formula & case & theory & remark & mean bond length of OH with 5 nearest-neighbour cations at the face of lower vacuum energy [Å] & mean q$_{Bader}$ of OH bound to 5 cations (face with lower E$_{vac}$) [e] \\
\hline
a free-standing (100) film of 8 cation layers cut from rock salt (Fm-3m) MgO & 2×2 cell, with 2 HCl taken up on each face per 35 Å² cell & r2SCAN+rVV10 & not checked against measurements; sensitive to the arrangement of H & 2.20 & -0.93 \\